1. tetragonal ordered GeSe0.25Te0.75 (P4/mmm): r²SCAN calculated density 6.085 g cm⁻³, average distance from each atom to its closest neighbor 2.902 angstrom, unit-cell edge length a 4.172 angstrom, c-axis length 11.79 angstrom, average distance from the Ge site to its 6 nearest neighbors 2.950 angstrom
2. orthorhombic Li3TaSe2Te2 (Cmm2), +1.5% uniaxial deformation along [010]: r2SCAN+D3(BJ) lowest optical phonon frequency at Γ (imaginary shown as negative) 38.87 1/cm, direction-averaged optical dielectric constant 3.844, directionally averaged long-wavelength refractive index 1.961
3. orthorhombic CuC2N3 (Cmcm), +2% equibiaxial strain in (010), other strain components zero: HSE06+D3 theoretical minimum direct band gap 4.112 eV, strain energy 0.832 meV per atom, mean biaxial stress (tension positive) 0.888 GPa
4. rhombohedral SrTiF6 (R-3m): r2SCAN+rVV10 theoretical minimum direct band gap 5.027 eV